When La3Fe6Si2Ge (C2/m) is calculated with DFT-PBEsol (remark: doubtful: it relaxed to a cell whose proportions differ from the given one's by over 8%), the E_mix (ref. LaFe2Si and LaFe2Ge, both R-3m) is -0.711 meV/atom, the Poisson's ratio (Voigt–Reuss–Hill average) is 0.317, the speed of sound (longitudinal, polycrystalline) is 5.001 km/s, the polycrystalline transverse sound velocity is 2.587 km/s and the θD from elastic constants is 329.3 K.